Simulation summary

Task: estimate the rev-vdW-DF2 result for BHF adsorbed on Rh(111) (remark: some starts fell apart, so it may be short-lived).
Answer: shortest B–Rh bond length between adsorbate and surface 2.01 Å, boron–hydrogen bond length in the adsorbate 1.21 Å and boron–fluorine bond length in the adsorbate 1.34 Å